[r2SCAN on r2SCAN+rVV10 geometries] bare (0001)-oriented β-Si3N4 surface, C atom (in C5H7O2; bonded to 3 H and C; one of 2 alike) of reacted acetylacetone (enol) (split into C5H7O2 (on N and Si) and H (on N)), surface coverage 0.67 nm⁻² (remark: the surface is metastable, as it has a lower form; other products may be lower): Bader charge of C (ground state) = 0.01 e, Bader charge of C (with the core hole, counting its charge) = -1.09 e, adsorbate's gain of Bader electrons with the core hole (which overstates the charge transfer) = 0.27, range of the initial-state C 1s shifts over the like atoms (highest less lowest) = 0.09 eV
[r2SCAN on r2SCAN+rVV10 geometries] Si(100)-(2×1) with two F atoms per dimer, one at each end, C atom (in C2H6In; bonded to 3 H and In; one of 2 alike) of reacted InMe3 (split into C2H6FIn (with F from the slab, with no bond to the surface) and CH3 (on Si)), surface coverage 0.85 nm⁻² (remark: other products may be lower): Bader charge of C (ground state) = -0.34 e, Bader charge of C (with the core hole, counting its charge) = -1.22 e, adsorbate's gain of Bader electrons with the core hole (which overstates the charge transfer) = 0.12, range of the initial-state C 1s shifts over the like atoms (highest less lowest) = 0.13 eV